Simulation summary

With DFT-r2SCAN, we obtain for Mn4FeSb4 (Imm2) a maximum local moment m_max of 3.87 μ_B, a spontaneous magnetization of 1.12 T, an absolute value of the spin polarization at E_F of 20 % and an energy change from FM to the most stable non-FM ordering of 15.7 meV per magnetic atom.
Calculations on MnO6RhSr (#149) with r2SCAN+U yield a maximum local moment m_max of 2.55 μ_B and a spontaneous magnetization of 0.00 T.
With DFT-PBEsol, we obtain for Al2Fe3Mn (#65) a maximum local moment m_max of 1.62 μ_B, a spontaneous magnetization of 0.00 T, an absolute value of the spin polarization at E_F of 0.0 % and an energy change from FM to the most stable non-FM ordering of -11 meV per magnetic atom.
With r2SCAN+U, we obtain for CrMnO4 (#13) a maximum local moment m_max of 2.70 μ_B, a spontaneous magnetization of 1.05 T, an absolute value of the spin polarization at E_F of 100 % and an energy change from FM to the most stable non-FM ordering of 10.1 meV per magnetic atom. Experiment gives Mn0.5Cr0.5O2 (alloy, orthorhombically distorted rutile, CaCl2 type, Pnnm) a saturation moment per atom of 0.107 μB.
Calculations on Na3NiO3 (#9) with DFT-r2SCAN yield a maximum local moment m_max of 1.75 μ_B, a spontaneous magnetization of 0.00 T and an energy change from FM to the most stable non-FM ordering of -32 meV per magnetic atom.
With DFT-r2SCAN, we obtain for Sc3Sn3Ti2 (#193) a maximum local moment m_max of 1.04 μ_B, a spontaneous magnetization of 0.20 T, an absolute value of the spin polarization at E_F of 7 % and an energy change from FM to the most stable non-FM ordering of 23 meV per magnetic atom.
With DFT-r2SCAN, we obtain for MnNa2S4Tl3 (#1) a maximum local moment m_max of 3.89 μ_B, a spontaneous magnetization of 0.00 T and an energy change from FM to the most stable non-FM ordering of -13 meV per magnetic atom.
With r2SCAN+rVV10, we obtain for I3Mo (#148) a maximum local moment m_max of 2.30 μ_B, a spontaneous magnetization of 0.00 T and an energy change from FM to the most stable non-FM ordering of -9 meV per magnetic atom.